At the GGA-PBEsol level, Ta2TiC3 (I4/mmm) shows a density of states within about 0.2 eV of the Fermi level of 0.309 states/eV per atom, a shear modulus (Hill average) of 229.2 GPa, a Young's modulus (Hill average) of 554.7 GPa, an elastic constant C11 of 612.2 GPa, an elastic constant C12 of 227.0 GPa and an elastic constant C13 of 125.3 GPa. According to rMS-RPBEl, tetragonal Ti3Co2Cu (P4/mmm, no. 123) (-1.5% biaxial strain in the (001) plane) has a density of states within about 0.2 eV of the Fermi level of 0.746 states/eV per atom, a spin polarisation near the Fermi level of 29.92 % and a largest spin moment on one atom of 1.256 μB.